Simulation summary

crystal & case & functional & remark & result \\
\hline
freestanding (100)-oriented antipolar Pbca ZrO$_{2}$ thin film with a thickness of 6 cation layers & Miller indices referred to a 10.1 × 5.3 × 5.1 Å cell, 1 HCl adsorbed per 27 Å² surface cell on each side & r²SCAN+rVV10 & not checked against measurements & average bond length in cation layer 1 from the surface (averaged over both surfaces) 2.167 Å; average bond length in cation layer 2 from the surface (averaged over both surfaces) 2.150 Å; average bond length in cation layer 3 from the surface (averaged over both surfaces) 2.151 Å \\
unsupported (111) nanosheet comprising 5 cationic layers of m-Hf$_{0.5}$Zr$_{0.5}$O$_{2}$ (P21/c) & clean (1×2) slab, Hf planes alternating with Zr planes & r²SCAN+rVV10 & not checked against measurements & average bond length in cation layer 1 from the surface (averaged over both surfaces) 2.107 Å; average bond length in cation layer 2 from the surface (averaged over both surfaces) 2.130 Å; average bond length in cation layer 3 from the surface (averaged over both surfaces) 2.131 Å \\
a free-standing (001) film of 7 cation layers cut from monoclinic (P21/c) HfO2 & bare & r²SCAN+rVV10 & not checked against measurements & average bond length in cation layer 1 from the surface (averaged over both surfaces) 2.055 Å; average bond length in cation layer 2 from the surface (averaged over both surfaces) 2.115 Å; average bond length in cation layer 3 from the surface (averaged over both surfaces) 2.122 Å; average bond length in cation layer 4 from the surface (averaged over both surfaces) 2.123 Å \\